Calculated properties

[r2SCAN+D3(BJ)] Bi3InTe6 (space group R3m): computed band gap = 0.28 eV
[MN15] orthorhombic InGa3AsBi3 (space group #38), constrained to the InGa3AsSb3 lattice (remark: doubtful: the k-mesh, or the interpolation on it, may be too coarse): computed smallest direct gap = 0.945 eV
[r2SCAN+D4] monoclinic Bi2Mg3S2Cl8 (space group #12): formation energy = -1.41 eV per atom
[PBEsol] triclinic BiAg6SbTe4Se4 (space group #1): formation energy = -0.01 eV per atom
[HSE06] rhombohedral B5AlN4P2 (space group #146), biaxially strained by -1% in the (0001) plane: computed smallest direct gap = 3.590 eV, hole mass (harmonic mean over directions) = 0.727 m_e, energy relative to the unstrained cell = 4.025 meV/atom, mean in-plane stress, positive in tension = -7.208 GPa
[PBEsol+DMFT] triclinic MnNaPO5 (space group #2), +4.5% shear deformation between [001] and [010]: largest lasting moment of a d shell in the paramagnet = 2.888 μB, largest instantaneous moment of a d shell = 3.086 μB
[HSE06+BSE] CaOF (space group C2/m), +1.2% biaxial strain in the (001) plane: binding energy of the lowest direct exciton = 3.505 eV, refractive index at 589 nm with excitons = 1.681
[MACE-MPA-0 (machine-learned potential)] tetragonal NiV (space group #123), -0.5% strain applied along the [001] axis: energy relative to the unstrained cell = 0.242 meV/atom, uniaxial stress, positive in tension = -1.286 GPa
[PBEsol] rhombohedral Zn3CdO4 (space group #166): formation energy = -1.28 eV per atom
[PBEsol] orthorhombic Mn2B2Sn (space group #65): formation energy = -0.11 eV per atom
[r2SCAN+rVV10] NbAu4 (space group R-3m): density of states within about 0.2 eV of the Fermi level = 0.464 states/eV per atom
[r2SCAN] Zr5Ge3 (space group P63/mcm), at 3 GPa: volume = 19.4 Å³ per atom
[r2SCAN] Ca2HgC3N6 (space group C2/m): hole mass (harmonic mean over directions) = 0.923 m_e
[PBEsol] BaAg2GeS3Se (space group P21), -1% biaxial strain in the (100) plane: energy relative to the unstrained cell = 0.961 meV/atom, mean in-plane stress, positive in tension = -0.599 GPa
[HSE06+D3(BJ)] SnH3BrClF (space group Pnma): electron effective mass = 2.02 electron masses
[HSE06] monoclinic WMoZrO8 (space group #8), uniaxial [010] strain of +1.5%, laterally clamped: computed smallest direct gap = 4.194 eV